{"formula": "SrHf5", "sg": "P2/m", "xc": "r²SCAN", "DOS near EF (about ±0.2 eV) [states/eV per atom]": 1.145}
{"formula": "NbWS2Se2", "sg": "Cm, monoclinic", "case": "two-dimensional structure, 1 layer", "xc": "PBEsol", "remark": "doubtful", "vacuum work function [eV]": 5.43}
{"formula": "FeNbO4", "sg": "Cmmm", "case": "(100) surface, 13.0 Å film", "xc": "PBEsol", "remark": "not the ground state", "vacuum work function [eV]": 5.90}
{"formula": "Pb3ZrTi2O9", "sg": "P4mm, tetragonal", "case": "neutral O-site vacancy (V_O) (site 2 of 6), 30-atom cell, from the pure elements", "xc": "LDA", "remark": "doubtful: it includes the strain energy of another functional's geometry", "ΔEf [eV]": 5.43}